Computed values

At the rVV10 level, LiH4AsCO3 in P21/c shows a volume per atom of 10.6 A^3/atom.

At the HSE06 hybrid DFT level, the Al_Si defect in Sr3Fe3Si2NbO14 in P321, #150 (on 1 of 6 sublattice sites) (remark: not the ground state) shows a theoretical largest gap near EF of 3.225 eV, a theoretical E_gap (HOMO-LUMO) of 0.000 eV, a total spin moment per cell of 44 μ_B and a maximum local spin moment of 3.999 μ_B.

According to r2SCAN meta-GGA, BaCuTeO6 in P312, #149 has a volume per atom of 14.7 A^3/atom.

According to SOGGA, the (110) surface of Y5Bi4S in I4/m (20.4 Å film) has an electron work function of 3.80 eV.

At the r2SCAN meta-GGA level, the neutral V_Te defect (site 3 of 5) in CdHg5STe5 in Cm, #8 (supercell size: 36 atoms, reference: pure elements) shows a defect formation energy of 1.52 eV.

According to GGA-PBEsol, the (100) surface plane of AgCuAl2Te4 in I-42m, #121 (12.1 Å slab) has an electron affinity χ of 4.64 eV.

At the r2SCAN meta-GGA level, Ni substituting for In in hexagonal InGaO3 in P63/mmc (1 in 6) shows a cell parameter a of 3.296 Å, a length of lattice vector c of 11.99 Å, an average distance from the dopant site to its 6 nearest neighbors of 2.022 Å and a relative change in mean atomic volume of -2.656 %.

According to r2SCAN meta-GGA, the (10-11) surface plane of BaCa2P2 in P-3m1, #164 (7.2 Å slab) has a specific surface energy of 0.50 J/m^2.